Simulation summary

We ran r2SCAN meta-GGA on the (012) surface of Ti4Ge3Si in P21/m and found that its γ_surf is 1.50 J m-2.
When a (110)-oriented surface of ordered Sn0.5Ge0.25Si0.25 in I-42d is calculated with r2SCAN meta-GGA, the γ_surf is 0.95 J m-2.
When the (10-10) surface of Sm3WO6Cl3 in P63/m is calculated with r2SCAN meta-GGA, the γ_surf is 0.52 J m-2.
When a (001)-oriented surface of Sn4SbTe3 in I4/mmm is calculated with r²SCAN+rVV10, the γ_surf is 0.38 J m-2.
We ran r2SCAN meta-GGA on a (14-50)-oriented surface of PbIn6 in R-3 and found that its γ_surf is 0.35 J m-2.
When a (112)-oriented surface of AgAlCl4 (silver tetrachloroaluminate) in I-4 is calculated with r²SCAN+rVV10, the γ_surf is 0.19 J m-2.
We ran r2SCAN meta-GGA on a (100)-oriented surface of La4O4S3 in Amm2 and found that its γ_surf is 0.84 J m-2.
We ran DFT (PBEsol) on a (331)-oriented surface of zinc-blende iron mononitride (nonmagnetic calculation) and found that its γ_surf is 1.66 J m-2.
We ran r2SCAN meta-GGA on the (131) surface of YTa2N4 in Cmcm and found that its γ_surf is 1.66 J m-2.
We ran r2SCAN meta-GGA on a (100)-oriented surface of AuPd8Te2 in C2/m and found that its γ_surf is 0.65 J m-2.
When a (103)-oriented surface of TlIrHf4 in P4/mmm is calculated with r²SCAN+rVV10, the γ_surf is 1.82 J m-2.
When a (110)-oriented surface of SnZrSrBaO6 in F-43m is calculated with r2SCAN meta-GGA, the γ_surf is 1.39 J m-2.
When a (11-20)-oriented surface of Ni9Mg2La in R-3m is calculated with r2SCAN meta-GGA, the γ_surf is 1.81 J m-2.
We ran r2SCAN meta-GGA on a (110)-oriented surface of Ni4TiSc3 in P4/mmm (nonmagnetic calculation) and found that its γ_surf is 1.49 J m-2.
We ran r2SCAN meta-GGA on a (001)-oriented surface of FeMnY2O6 in P2_1/c and found that its γ_surf is 1.21 J m-2.
We ran DFT (PBEsol) on a (101)-oriented surface of Cu2YSi2 in I4/mmm and found that its γ_surf is 1.79 J m-2.
We ran r²SCAN+rVV10 on a (30-1)-oriented surface of ordered Hg0.5Zn0.5Te0.25S0.75 in C2 and found that its γ_surf is 0.43 J m-2.
We ran r2SCAN meta-GGA on a (102)-oriented surface of Al4CoNd in Pmma (nonmagnetic calculation) and found that its γ_surf is 1.49 J m-2.
When a (100)-oriented surface of InNdSrO4 in I4mm is calculated with r2SCAN meta-GGA (remark: perhaps lowered by a distortion), the γ_surf is 0.86 J m-2.
When a (30-31)-oriented surface of Ga2Fe3Mn3 in P-6m2 is calculated with r2SCAN meta-GGA, the γ_surf is 1.65 J m-2.
When the (111) surface of Ca6ZrO8 in Fm-3m is calculated with r2SCAN meta-GGA, the γ_surf is 1.58 J m-2.
When a (101)-oriented surface of MnP-type nickel germanide (nonmagnetic calculation) is calculated with r²SCAN+rVV10, the γ_surf is 1.76 J m-2.
When the (20-21) surface of SrAu4Zn6 in P-6m2 is calculated with r2SCAN meta-GGA, the γ_surf is 0.86 J m-2.
We ran r2SCAN meta-GGA on a (101)-oriented surface of CoSmSrO4 in I4mm (nonmagnetic calculation) (remark: may be polar) and found that its γ_surf is 1.70 J m-2.